Computed values

With DFT (PBEsol), we obtain for PbBi2O6 (space group P-31m) an isotropic shear modulus μ (Hill approximation) of 35.74 GPa, a Young's modulus E in the Hill approximation of 93.90 GPa, a c11 of 176.3 GPa, a c12 of 97.02 GPa, a c13 of 55.23 GPa and a c33 of 79.22 GPa. Calculations on chalcopyrite AgTlS2 with r2SCAN meta-GGA yield an isotropic shear modulus μ (Hill approximation) of 13.05 GPa, a Young's modulus E in the Hill approximation of 36.24 GPa, a c11 of 63.27 GPa, a c12 of 49.64 GPa, a c13 of 49.19 GPa and a c33 of 63.46 GPa. Calculations on Cd3Se2S (space group F222) with r2SCAN meta-GGA yield an isotropic shear modulus μ (Hill approximation) of 15.72 GPa, a Young's modulus E in the Hill approximation of 43.04 GPa, a ν (Hill average) of 0.369, a longitudinal acoustic velocity (polycrystalline average) of 3.793 km/s, a transverse elastic wave velocity in the polycrystal of 1.728 km/s and an elastic Debye temperature θD of 191.6 K. Calculations on Ti2WP2 (space group P4/mbm) with PET-OMAD-S (machine-learned potential) yield an isotropic shear modulus μ (Hill approximation) of 101.2 GPa, a Young's modulus E in the Hill approximation of 256.6 GPa, a c11 of 305.6 GPa, a c12 of 127.1 GPa, a c13 of 128.4 GPa and a c33 of 274.2 GPa. Calculations on Sc2ZrNiCu2AlGa2 (space group Amm2) with r2SCAN meta-GGA (remark: doubtful) yield an isotropic shear modulus μ (Hill approximation) of 51.73 GPa, a Young's modulus E in the Hill approximation of 135.6 GPa, a ν (Hill average) of 0.311, a longitudinal acoustic velocity (polycrystalline average) of 5.544 km/s, a transverse elastic wave velocity in the polycrystal of 2.905 km/s and an elastic Debye temperature θD of 383.5 K. Calculations on Ti3Mo2 (space group R-3m) with MACE-MPA-0 (machine-learned potential) yield an isotropic shear modulus μ (Hill approximation) of 50.79 GPa, a Young's modulus E in the Hill approximation of 136.7 GPa, a c11 of 221.4 GPa, a c12 of 112.7 GPa, a c13 of 109.5 GPa and a c33 of 222.4 GPa. Calculations on Cs2AgCuO4 (space group Amm2) with DFT (PBEsol) yield an isotropic shear modulus μ (Hill approximation) of 11.49 GPa, a Young's modulus E in the Hill approximation of 30.70 GPa, a ν (Hill average) of 0.336, a longitudinal acoustic velocity (polycrystalline average) of 3.180 km/s and a transverse elastic wave velocity in the polycrystal of 1.581 km/s. Calculations on Mn2Co3Ni3 (space group P4mm) with PET-OMat-S (machine-learned potential) yield an isotropic shear modulus μ (Hill approximation) of 83.87 GPa, a Young's modulus E in the Hill approximation of 200.9 GPa, a c11 of 175.3 GPa, a c12 of 91.53 GPa, a c13 of 76.64 GPa and a c33 of 160.6 GPa. With PET-OMAD-S (machine-learned potential), we obtain for TaNb2Mo3 (space group Amm2) an isotropic shear modulus μ (Hill approximation) of 63.51 GPa, a Young's modulus E in the Hill approximation of 172.8 GPa, a ν (Hill average) of 0.360, a longitudinal acoustic velocity (polycrystalline average) of 5.118 km/s, a transverse elastic wave velocity in the polycrystal of 2.394 km/s and an elastic Debye temperature θD of 316.2 K. Calculations on CaSc4Pd5 (space group P4/mmm) with PET-MAD-S 1.6 (machine-learned potential) yield an isotropic shear modulus μ (Hill approximation) of 34.79 GPa, a Young's modulus E in the Hill approximation of 91.97 GPa, a c11 of 130.9 GPa, a c12 of 65.76 GPa, a c13 of 60.01 GPa and a c33 of 141.1 GPa. With r2SCAN meta-GGA, we obtain for Li3AcP2 (space group P-3m1) an isotropic shear modulus μ (Hill approximation) of 42.65 GPa, a Young's modulus E in the Hill approximation of 101.9 GPa, a ν (Hill average) of 0.195, a longitudinal acoustic velocity (polycrystalline average) of 5.007 km/s, a transverse elastic wave velocity in the polycrystal of 3.083 km/s and an elastic Debye temperature θD of 378.8 K. Calculations on Cs4MgP2 (space group R-3m) with HSE06 hybrid DFT yield an isotropic shear modulus μ (Hill approximation) of 5.27 GPa, a Young's modulus E in the Hill approximation of 13.86 GPa, a c11 of 20.96 GPa, a c12 of 8.45 GPa, a c13 of 6.10 GPa and a c33 of 29.83 GPa. Calculations on MnRh5Cu2 (space group I4/mmm) with PET-OMat-S (machine-learned potential) yield an isotropic shear modulus μ (Hill approximation) of 91.79 GPa, a Young's modulus E in the Hill approximation of 233.8 GPa, a c11 of 262.5 GPa, a c12 of 114.2 GPa, a c13 of 142.3 GPa and a c33 of 226.1 GPa. Calculations on In4Ag3AuAs8 (space group P-1) with PET-MAD-S 1.6 (machine-learned potential) (remark: doubtful: it relaxed to a cell whose proportions differ from the given one's by over 8%) yield an isotropic shear modulus μ (Hill approximation) of 18.69 GPa, a Young's modulus E in the Hill approximation of 48.93 GPa, a frequency of the highest optical mode at Γ in the computed cell of 256.7 1/cm, an energy of mixing ΔE_mix (reference states: InAuAs2 and InAgAs2, both in space group C2/m) of -2.627 meV atom⁻¹, a ν (Hill average) of 0.309 and a longitudinal acoustic velocity (polycrystalline average) of 3.070 km/s. Calculations on KGeO6I (space group P312) with MACE-MPA-0 (machine-learned potential) yield an isotropic shear modulus μ (Hill approximation) of 25.66 GPa, a Young's modulus E in the Hill approximation of 65.53 GPa, a c11 of 168.7 GPa, a c12 of 68.42 GPa, a c13 of 18.06 GPa and a c33 of 35.88 GPa. With MACE-MPA-0+D3(BJ) (machine-learned potential), we obtain for Mg5HgO6 (space group C2/m) an isotropic shear modulus μ (Hill approximation) of 81.79 GPa, a Young's modulus E in the Hill approximation of 207.8 GPa, a frequency of the highest optical mode at Γ in the computed cell of 596.8 1/cm, a ν (Hill average) of 0.270, a longitudinal acoustic velocity (polycrystalline average) of 6.760 km/s and a transverse elastic wave velocity in the polycrystal of 3.794 km/s. With r2SCAN meta-GGA, we obtain for CsCaHF2 (space group P4/mmm) an isotropic shear modulus μ (Hill approximation) of 27.56 GPa, a Young's modulus E in the Hill approximation of 68.00 GPa, a c11 of 104.7 GPa, a c12 of 26.78 GPa, a c13 of 18.19 GPa and a c33 of 61.65 GPa. With PET-OMat-S (machine-learned potential), we obtain for Ca3Zn2Si4 (space group C2/m) an isotropic shear modulus μ (Hill approximation) of 41.66 GPa, a Young's modulus E in the Hill approximation of 100.4 GPa, a ν (Hill average) of 0.205, a longitudinal acoustic velocity (polycrystalline average) of 5.966 km/s, a transverse elastic wave velocity in the polycrystal of 3.635 km/s and an elastic Debye temperature θD of 431.5 K. Calculations on LaY4P5 (space group Immm) with SevenNet-0 (machine-learned potential) yield an isotropic shear modulus μ (Hill approximation) of 40.91 GPa, a Young's modulus E in the Hill approximation of 105.2 GPa, a ν (Hill average) of 0.285, a longitudinal acoustic velocity (polycrystalline average) of 5.486 km/s, a transverse elastic wave velocity in the polycrystal of 3.006 km/s and an elastic Debye temperature θD of 346.8 K. Calculations on Cs3RbPd2Se4 (space group Cm) with SevenNet-l3i5+D3(BJ) (machine-learned potential) yield an isotropic shear modulus μ (Hill approximation) of 10.81 GPa, a Young's modulus E in the Hill approximation of 28.73 GPa, a frequency of the highest optical mode at Γ in the computed cell of 199.0 1/cm, an energy of mixing ΔE_mix (reference states: Rb2PdSe2 and Cs2PdSe2, both in space group Immm) of 3.904 meV atom⁻¹, a ν (Hill average) of 0.329 and a longitudinal acoustic velocity (polycrystalline average) of 2.815 km/s. With r2SCAN meta-GGA, we obtain for CdGePAs (space group I212121) an isotropic shear modulus μ (Hill approximation) of 34.70 GPa, a Young's modulus E in the Hill approximation of 88.81 GPa, a ν (Hill average) of 0.280, a longitudinal acoustic velocity (polycrystalline average) of 4.730 km/s, a transverse elastic wave velocity in the polycrystal of 2.615 km/s and an elastic Debye temperature θD of 301.6 K. With MACE-MPA-0 (machine-learned potential), we obtain for Ti3TaIn2C2 (space group P3m1) an isotropic shear modulus μ (Hill approximation) of 77.20 GPa, a Young's modulus E in the Hill approximation of 196.9 GPa, a c11 of 266.7 GPa, a c12 of 100.6 GPa, a c13 of 82.36 GPa and a c33 of 253.4 GPa. Calculations on Ir3Rh5Sn4 (space group Pm) with PET-MAD-S 1.6 (machine-learned potential) yield an isotropic shear modulus μ (Hill approximation) of 54.97 GPa, a Young's modulus E in the Hill approximation of 150.2 GPa, a frequency of the highest optical mode at Γ in the computed cell of 222.6 1/cm, an energy of mixing ΔE_mix (reference states: Rh2Sn and Ir2Sn, both in space group Pnma) of -2.110 meV atom⁻¹, a ν (Hill average) of 0.366 and a longitudinal acoustic velocity (polycrystalline average) of 4.358 km/s. Calculations on Hf3S5Te (space group R3) with PET-OMat-S+D3(BJ) (machine-learned potential) yield an isotropic shear modulus μ (Hill approximation) of 25.55 GPa, a Young's modulus E in the Hill approximation of 61.27 GPa, a c11 of 120.5 GPa, a c12 of 20.06 GPa, a c13 of 8.24 GPa and a c33 of 38.72 GPa. Calculations on BaNi2Ge (space group P63/mmc) with PET-OMat-S (machine-learned potential) yield an isotropic shear modulus μ (Hill approximation) of 27.09 GPa, a Young's modulus E in the Hill approximation of 71.22 GPa, a c11 of 148.0 GPa, a c12 of 69.66 GPa, a c13 of 22.68 GPa and a c33 of 87.80 GPa. Calculations on La5Ag4Al (space group P4/mmm) with PET-OMat-S (machine-learned potential) yield an isotropic shear modulus μ (Hill approximation) of 21.07 GPa, a Young's modulus E in the Hill approximation of 55.27 GPa, a c11 of 73.59 GPa, a c12 of 36.39 GPa, a c13 of 37.61 GPa and a c33 of 69.26 GPa. With PET-OMat-S (machine-learned potential), we obtain for La2PdCu (space group Amm2) an isotropic shear modulus μ (Hill approximation) of 10.99 GPa, a Young's modulus E in the Hill approximation of 30.90 GPa, a ν (Hill average) of 0.406, a longitudinal acoustic velocity (polycrystalline average) of 3.094 km/s, a transverse elastic wave velocity in the polycrystal of 1.232 km/s and an elastic Debye temperature θD of 140.8 K. With PET-OMat-S (machine-learned potential), we obtain for HfCo6Si6 (space group P6/mmm) an isotropic shear modulus μ (Hill approximation) of 123.3 GPa, a Young's modulus E in the Hill approximation of 308.3 GPa, a c11 of 353.3 GPa, a c12 of 106.5 GPa, a c13 of 114.8 GPa and a c33 of 495.5 GPa. With SevenNet-l3i5 (machine-learned potential), we obtain for Zr2Ni2Li (space group P4/mbm) an isotropic shear modulus μ (Hill approximation) of 29.87 GPa, a Young's modulus E in the Hill approximation of 82.58 GPa, a c11 of 132.7 GPa, a c12 of 96.91 GPa, a c13 of 111.6 GPa and a c33 of 167.3 GPa. Calculations on TiNb3 (space group P4/mmm) with MACE-MPA-0 (machine-learned potential) yield an isotropic shear modulus μ (Hill approximation) of 8.86 GPa, a Young's modulus E in the Hill approximation of 26.02 GPa, a c11 of 153.7 GPa, a c12 of 147.1 GPa, a c13 of 111.9 GPa and a c33 of 159.6 GPa. Experimentally, Ti0.25Nb0.75 (alloy, Im-3m) has a Young's modulus of 104 GPa (298 K, dynamic impact). Calculations on SrCaGe4O10 (space group P1) with MACE-MPA-0 (machine-learned potential) yield an isotropic shear modulus μ (Hill approximation) of 33.40 GPa, a Young's modulus E in the Hill approximation of 92.11 GPa, a frequency of the highest optical mode at Γ in the computed cell of 785.0 1/cm, a ν (Hill average) of 0.379, a longitudinal acoustic velocity (polycrystalline average) of 5.897 km/s and a transverse elastic wave velocity in the polycrystal of 2.606 km/s. Calculations on BaAl2Se2Te2 (space group Cccm) with DFT (PBEsol) yield an isotropic shear modulus μ (Hill approximation) of 13.87 GPa, a Young's modulus E in the Hill approximation of 35.37 GPa, a ν (Hill average) of 0.275, a longitudinal acoustic velocity (polycrystalline average) of 3.127 km/s, a transverse elastic wave velocity in the polycrystal of 1.742 km/s and an elastic Debye temperature θD of 183.1 K.